| formula | case | method | remark | result |
|---|---|---|---|---|
| HfO2(010) (Pbca) covered by tetragonal Pd4S(001) | - | r2SCAN+rVV10 | - | shortest distance across the interface 2.05 angstrom; potential step due to the interface dipole -0.06 eV |
| c-BN(110) with a Ni3Sb overlayer | - | DFT (r2SCAN) | - | interface energy per unit area 3.37 J m-2 |
| TiSi(010)/Si(110) contact with Te dopant atoms on interfacial Si sites | 0.8×10¹⁴ atoms/cm² | DFT (r2SCAN) | the contact is strongly strained; an idealized interface; this method failed its lab check | E(impurity at interface) − E(impurity in bulk Si) -2.56 eV; segregation energy from bulk TiSi -2.87 eV |
| I-42d ZnSnSb2(100) on F-43m InAs(100), fit 3 | - | r2SCAN+rVV10 with HSE06 band edges | not checked against measurements | valence band offset (film relative to the substrate) 0.60 eV; conduction band offset (film relative to the substrate) 0.67 eV |
| AlAu/HfO2 | - | DFT (r2SCAN) | a learned potential made the glass; this method failed a lab check: effective work function on HfO₂ | effective work function of the metal on the dielectric 3.586 eV |
| GaN(000-1) with a LaRu2 overlayer | - | DFT (r2SCAN) | - | interface energy per unit area 0.05 J m-2 |
| Fm-3m CaSe(100) on I-43m Li3NbO4(100) | - | r2SCAN+rVV10 with HSE06 band edges | - | valence band offset (film relative to the substrate) 2.97 eV; conduction band offset (film relative to the substrate) 0.33 eV |
| film of rock-salt CdO(100) on SiO2(001) (I-42d) | - | r2SCAN+rVV10 with HSE06 band edges | - | valence band offset (film relative to the substrate) 1.64 eV; conduction band offset (film relative to the substrate) -5.30 eV |
| Si(111) with an YCu5 overlayer | - | DFT (r2SCAN) | - | interface energy per unit area 0.44 J m-2 |
| amorphous Si0.7B0.3O0.41N0.96 on 4H-SiC | - | DFT (r2SCAN) | a learned potential made the glass | ρ (insulator) 2.444 g cm⁻³; ε_∞ of the gate dielectric 3.136 |
| bilayer PtSeS | - | r2SCAN+rVV10 | this method failed a lab check: work of separation | work of separation W_sep 0.34 J m-2 |
| Na(110) in contact with Mo2B(101) | - | r2SCAN+rVV10 | - | W_sep 1.45 J m-2; work of adhesion (limited to the metal's work of cohesion) 0.53 J m-2; θ_c 0 °; film–substrate separation 2.26 angstrom |